Computed values

crystal, space group, system, theory, remark, result
cubic BAs, "F4̄3m, #216", "Ti-for-B substitution (Ti_B), M_tot = 0 μ_B at q = +1, M_tot = 1 μ_B at q = 0, metastable state at q = 0", DFT-HSE06, "it has rearranged away from the named sites; other motions may carry the capture; such barriers missed their lab check, and real ones can be far lower", "ΔE_b for e⁻ capture (Marcus), initial charge state +1 1.34 eV"
fluorosilicate glass (SiOF) with 7% F (modelled as Si36F8O68), -, "reaction Si-O + H2S → Si-SH + H-O of one molecule with one Si-O bond, at one 1.63 Å bond picked for a low transition state, with the attacked Si bonded to 4 O, and the leaving O to 2 Si at an angle of 132° to the bond, in the product", r²SCAN+rVV10, the glass is a bond-switching model, Bader charge on Si at the site of attack 3.13 e; partial charge (Bader) on the leaving O -1.48 e; AIM charge on the sulfur atom from the reactant molecule -0.62 e; QTAIM charge of the transferred H atom 0.68 e